DFT results

rev-vdW-DF2//r²SCAN+rVV10 gives the reaction H2S(g) → S(surface) + H2(g) on Al(100) slab, initially bare, with S surface coverage of 18.9 atoms per square nanometre (1.27 nm² cell) (remark: r2SCAN+rVV10 missed its lab check; a rebuilt layer, which a real surface needn't reach) an integral reaction energy at this coverage, averaged from zero coverage of -1.84 eV.
RPBE//r²SCAN+rVV10 predicts that the reaction 1/2 O2(g) → O(surface) on Ag(111) slab, initially bare, with O surface coverage of 3.5 atoms per square nanometre (0.86 nm² cell) (remark: r2SCAN+rVV10 missed its lab check) has an integral reaction energy at this coverage, averaged from zero coverage of -0.03 eV and a mean energy of reaction for raising the coverage from 1.2 per nm² to this value of -0.06 eV.
RPBE//r²SCAN+rVV10 predicts that the reaction H2S(g) → S(surface) + H2(g) on initially bare W(110), after adsorbing 3.5 S per nm² (0.85 nm² cell) (remark: r2SCAN+rVV10 missed its lab check) has an integral reaction energy at this coverage, averaged from zero coverage of -2.68 eV.
HSE06//r²SCAN+rVV10 predicts that the reaction HF(g) → HF(surface, split or whole) on H-terminated 2×1 diamond(100) surface (one H per dimer atom) carrying 1.0 adsorbed HF per nm² (1.01 nm² cell) (remark: r2SCAN+rVV10 missed its lab check on metals; a rebuilt layer, which a real surface needn't reach) has an integral reaction energy at this coverage, averaged from zero coverage of 1.29 eV.
rev-vdW-DF2//r²SCAN+rVV10 predicts that the reaction O(surface) + 2 HF(g) → 2 F(surface) + H2O(g) on rearranged, initially bare β-Ga₂O₃(010) with 10.2 O/nm² each replaced by 2 F (1.37 nm² cell) (remark: not checked against measurements; a rebuilt layer, which a real surface needn't reach) has a mean energy of reaction for raising the coverage from 7.3 per nm² to this value of -0.58 eV.
RPBE//r²SCAN+rVV10 gives the reaction HBr(g) → HBr(surface, split or whole) on initially bare a-Al₂O₃ with 9.9 HBr adsorbed per nm² (1.11 nm² cell) (remark: not checked against measurements; a rebuilt layer, which a real surface needn't reach; one patch of a glass that a learned potential made) an integral reaction energy at this coverage, averaged from zero coverage of -0.64 eV and a mean energy of reaction for raising the coverage from 7.2 per nm² to this value of -0.10 eV.
r²SCAN+rVV10 predicts that the reaction HF(g) → F(surface) + 1/2 H2(g) on Cu(100) slab, initially bare, with F surface coverage of 11.8 atoms per square nanometre (1.01 nm² cell) (remark: this method missed its lab check; a rebuilt layer, which a real surface needn't reach) has an integral reaction energy at this coverage, averaged from zero coverage of -0.31 eV.
r²SCAN+rVV10 predicts that the reaction I(g) → I(surface) on I/Si(100), coverage 1.7 I nm⁻², adsorbed on the clean p(2×2) buckled-dimer reconstruction (1.18 nm² cell) (remark: this method missed its lab check on metals) has an integral reaction energy at this coverage, averaged from zero coverage of -3.08 eV.
RPBE//r²SCAN+rVV10 predicts that the reaction N(g) → N(surface) on Rh(100) slab, initially bare, with N surface coverage of 7.0 atoms per square nanometre (1.15 nm² cell) (remark: r2SCAN+rVV10 missed its lab check; r2SCAN+rVV10's magnetism here may be an artefact) has an integral reaction energy at this coverage, averaged from zero coverage of -5.13 eV.
HSE06//r²SCAN+rVV10 gives the reaction HCl(g) → HCl(surface, split or whole) on initially bare hexagonal La2O3(0001), after adsorbing 7.5 HCl per nm² (1.20 nm² cell) (remark: not checked against measurements; a rebuilt layer, which a real surface needn't reach) an integral reaction energy at this coverage, averaged from zero coverage of -2.11 eV and a mean energy of reaction for raising the coverage from 5.8 per nm² to this value of -2.52 eV.
HSE06//r²SCAN+rVV10 predicts that the reaction OH(surface) + 1/2 F2(g) → F(surface) + 1/2 O2(g) + 1/2 H2(g) on partially F-substituted Ge(100)-(2×1) with one OH and one H per dimer and all OH on the same side of the row, 1.6 OH nm⁻² exchanged for F (1.28 nm² cell) (remark: r2SCAN+rVV10 missed its lab check on metals) has an integral reaction energy at this coverage, averaged from zero coverage of -0.58 eV.
RPBE//r²SCAN+rVV10 gives the reaction Cl(g) → Cl(surface) on rearranged form of bare β-Si3N4(0001), after adsorbing 12.0 Cl per nm² (1.50 nm² cell) (remark: not checked against measurements; a rebuilt layer, which a real surface needn't reach; its edge-sharing tetrahedra may be unusually reactive) an integral reaction energy at this coverage, averaged from zero coverage of -2.49 eV.
r²SCAN+rVV10 predicts that the reaction O(surface) + 2 HF(g) → 2 F(surface) + H2O(g) on rearranged configuration of clean monoclinic ZrO₂(001) after F-for-O substitution (5.6 O nm⁻², 2 F per O) (1.07 nm² cell) (remark: not checked against measurements) has an integral reaction energy at this coverage, averaged from zero coverage of -2.44 eV and a mean energy of reaction for raising the coverage from 2.8 per nm² to this value of -2.04 eV.
HSE06//r²SCAN+rVV10 gives the reaction 1/2 O2(g) → O(surface) on 29.8 O/nm² adsorbed on the initially bare 4H-SiC (112̄0) surface (1.07 nm² cell) (remark: r2SCAN+rVV10 missed its lab check on metals; a rebuilt layer, which a real surface needn't reach) an integral reaction energy at this coverage, averaged from zero coverage of -3.37 eV and a mean energy of reaction for raising the coverage from 22.4 per nm² to this value of -3.05 eV.
r²SCAN+rVV10 gives the reaction 1/2 F2(g) → F(surface) on initially unpassivated ZrN(100) with fluorine adsorbed to an areal density of 7.2 atoms/nm² (0.84 nm² cell) (remark: not checked against measurements) an integral reaction energy at this coverage, averaged from zero coverage of -4.99 eV and a mean energy of reaction for raising the coverage from 4.8 per nm² to this value of -4.66 eV.
RPBE//r²SCAN+rVV10 predicts that the reaction 1/2 Cl2(g) → Cl(surface) on Ir(100) slab, initially bare, with Cl surface coverage of 20.4 atoms per square nanometre (1.18 nm² cell) (remark: r2SCAN+rVV10 missed its lab check; a rebuilt layer, which a real surface needn't reach; r2SCAN+rVV10's magnetism here may be an artefact) has an integral reaction energy at this coverage, averaged from zero coverage of -0.63 eV and a mean energy of reaction for raising the coverage from 13.6 per nm² to this value of -0.06 eV.
HSE06//r²SCAN+rVV10 predicts that the reaction OH(surface) + HCl(g) → Cl(surface) + H2O(g) on (101̄0) surface of GaN, capped with one OH per top-layer Ga and one H per top-layer N, in which 2.0 OH per nm² have been replaced by Cl (0.99 nm² cell) (remark: not checked against measurements) has an integral reaction energy at this coverage, averaged from zero coverage of -0.53 eV and a mean energy of reaction for raising the coverage from 1.0 per nm² to this value of -0.51 eV.
r²SCAN+rVV10 predicts that the reaction Cl(g) → Cl(surface) on initially unpassivated AlN(101̄0) with chlorine adsorbed to an areal density of 8.6 atoms/nm² (0.93 nm² cell) (remark: not checked against measurements; a rebuilt layer, which a real surface needn't reach) has an integral reaction energy at this coverage, averaged from zero coverage of -3.29 eV.
HSE06//r²SCAN+rVV10 gives the reaction HF(g) → HF(surface, split or whole) on HF-adsorbed rutile GeO₂(110) (surface density 1.9 HF nm⁻², no preadsorbed species) (1.07 nm² cell) (remark: not checked against measurements; sensitive to the slab's thickness) an integral reaction energy at this coverage, averaged from zero coverage of -1.64 eV and a mean energy of reaction for raising the coverage from 0.9 per nm² to this value of -1.65 eV.
rev-vdW-DF2//r²SCAN+rVV10 gives the reaction H2S(g) → S(surface) + H2(g) on Au(100) slab, initially bare, with S surface coverage of 11.9 atoms per square nanometre (1.34 nm² cell) (remark: r2SCAN+rVV10 missed its lab check; a rebuilt layer, which a real surface needn't reach) an integral reaction energy at this coverage, averaged from zero coverage of -0.15 eV.
RPBE//r²SCAN+rVV10 predicts that the reaction S(g) → S(surface) on 3.6 S atoms nm⁻² on initially bare CoSi₂(111) ending in a Si-Co-Si trilayer (1.10 nm² cell) (remark: not checked against measurements; a rebuilt layer, which a real surface needn't reach) has an integral reaction energy at this coverage, averaged from zero coverage of -3.88 eV.
RPBE//r²SCAN+rVV10 gives the reaction 1/2 S2(g) → S(surface) on initially bare TiN(100), after adsorbing 5.6 S per nm² (0.71 nm² cell) (remark: not checked against measurements; a rebuilt layer, which a real surface needn't reach) an integral reaction energy at this coverage, averaged from zero coverage of -0.96 eV and a mean energy of reaction for raising the coverage from 2.8 per nm² to this value of -0.82 eV.
RPBE//r²SCAN+rVV10 predicts that the reaction 1/2 S2(g) → S(surface) on Ru(101̄0) slab, initially bare, with S surface coverage of 6.5 atoms per square nanometre (0.92 nm² cell) (remark: r2SCAN+rVV10 missed its lab check; r2SCAN+rVV10's magnetism here may be an artefact) has an integral reaction energy at this coverage, averaged from zero coverage of -2.79 eV and a mean energy of reaction for raising the coverage from 4.4 per nm² to this value of -2.41 eV.
RPBE//r²SCAN+rVV10 gives the reaction F(g) → F(surface) on reconstructed C54 TiSi₂(001) slab with 7.7 F per nm² adsorbed (1.57 nm² cell) (remark: not checked against measurements; a rebuilt layer, which a real surface needn't reach) an integral reaction energy at this coverage, averaged from zero coverage of -4.85 eV.
RPBE//r²SCAN+rVV10 gives the reaction OH(surface) + 1/2 Br2(g) → Br(surface) + 1/2 O2(g) + 1/2 H2(g) on hydroxylated MgO(111), with 13.1 bridging OH per nm², after replacing 3.3 OH per nm² by Br (0.92 nm² cell) (remark: not checked against measurements) an integral reaction energy at this coverage, averaged from zero coverage of 1.93 eV.
rev-vdW-DF2//r²SCAN+rVV10 gives the reaction NH3(g) → N(surface) + 3/2 H2(g) on initially unpassivated RuAl(110) with nitrogen adsorbed to an areal density of 8.0 atoms/nm² (1.00 nm² cell) (remark: r2SCAN+rVV10 missed its lab check; a rebuilt layer, which a real surface needn't reach; r2SCAN+rVV10's magnetism here may be an artefact) an integral reaction energy at this coverage, averaged from zero coverage of 0.38 eV.
r²SCAN+rVV10 predicts that the reaction NH3(g) → N(surface) + 3/2 H2(g) on Nb(110) slab, initially bare, with N surface coverage of 1.1 atoms per square nanometre (0.92 nm² cell) (remark: this method missed its lab check) has an integral reaction energy at this coverage, averaged from zero coverage of -2.20 eV.
r²SCAN+rVV10 predicts that the reaction HI(g) → I(surface) + 1/2 H2(g) on initially unpassivated InP(110) with iodine adsorbed to an areal density of 5.4 atoms/nm² (1.47 nm² cell) (remark: this method missed its lab check on metals; a rebuilt layer, which a real surface needn't reach) has an integral reaction energy at this coverage, averaged from zero coverage of -1.35 eV.
RPBE//r²SCAN+rVV10 gives the reaction 1/2 F2(g) → F(surface) on Pd(111) slab, initially bare, with F surface coverage of 1.3 atoms per square nanometre (0.79 nm² cell) (remark: r2SCAN+rVV10 missed its lab check; its electronic state is in doubt; r2SCAN+rVV10's magnetism here may be an artefact) an integral reaction energy at this coverage, averaged from zero coverage of -1.76 eV.
rev-vdW-DF2//r²SCAN+rVV10 predicts that the reaction HF(g) → HF(surface, split or whole) on rearranged form of amorphous SiO2 with OH, after adsorbing 4.1 HF per nm² (1.45 nm² cell) (remark: not checked against measurements; a rebuilt layer, which a real surface needn't reach; one patch of a glass that a learned potential made) has a mean energy of reaction for raising the coverage from 2.8 per nm² to this value of -0.76 eV.
r²SCAN+rVV10 predicts that the reaction Cl(g) → Cl(surface) on initially unpassivated In₀.₅Ga₀.₅As(110) with chlorine adsorbed to an areal density of 16.5 atoms/nm² (1.46 nm² cell) (remark: this method missed its lab check on metals; a rebuilt layer, which a real surface needn't reach; the alloy is an ordered stand-in) has an integral reaction energy at this coverage, averaged from zero coverage of -2.90 eV.
RPBE//r²SCAN+rVV10 predicts that the reaction H(g) → H(surface) on Co(0001) slab, initially bare, with H surface coverage of 14.3 atoms per square nanometre (0.63 nm² cell) (remark: r2SCAN+rVV10 missed its lab check) has an integral reaction energy at this coverage, averaged from zero coverage of -2.62 eV.